Simulation summary

At the r²SCAN with a full core hole level, an O atom (neighbours Zn at 1.97 Å (which has 5 O), In at 2.06 Å (5 O), In at 2.06 Å (5 O)) in low-density amorphous InGaZnO₄ (5.24 g/cm³) (defect-free, quenched sample 2, 1 eV broadening, energy scale calibrated to ZnO's measured peak) (remark: such values missed their lab check; a learned potential made the glass) shows a peak energy of the O K-edge absorption (5th of 5 peaks) of 545.5 eV.